DFT results

## Tl5GaS4 (Pmmn)
an optimally tuned hybrid with spin-orbit coupling results
calculated energy gap: 1.47 eV